Computed values

trigonal YBiMoO6 (No. 163)
functional: DFT (r2SCAN)
main component Vzz of the EFG tensor at Y: 7.30 ×10²¹ V/m²
EFG asymmetry (Y): 0.00
main component Vzz of the EFG tensor at Bi: -1.86 ×10²¹ V/m²
EFG asymmetry (Bi): 0.00
Bi NQCC (absolute value): 19.0 MHz
highest Bi NQR frequency: 3.17 MHz

hexagonal Y3Mg3IrCuAl (No. 174)
functional: DFT (r2SCAN)
main component Vzz of the EFG tensor at Y: 5.06 ×10²¹ V/m²
EFG asymmetry (Y): 0.46
main component Vzz of the EFG tensor at Mg: 0.31 ×10²¹ V/m²
EFG asymmetry (Mg): 0.18
Mg NQCC (absolute value): 1.51 MHz
highest Mg NQR frequency: 0.451 MHz

rhombohedral NiFe2(PO4)3 (No. 167)
functional: r²SCAN+U
main component Vzz of the EFG tensor at Ni: 0.12 ×10²¹ V/m²
EFG asymmetry (Ni): 0.00
Ni NQCC (absolute value): 0.488 MHz
highest Ni NQR frequency: 0.244 MHz
main component Vzz of the EFG tensor at Fe: 1.30 ×10²¹ V/m²
EFG asymmetry (Fe): 0.00

orthorhombic VAuZn (No. 63)
functional: DFT (r2SCAN)
main component Vzz of the EFG tensor at V: -0.66 ×10²¹ V/m²
EFG asymmetry (V): 0.24
V NQCC (absolute value): 0.834 MHz
highest V NQR frequency: 0.178 MHz
main component Vzz of the EFG tensor at Zn: -1.49 ×10²¹ V/m²
EFG asymmetry (Zn): 0.40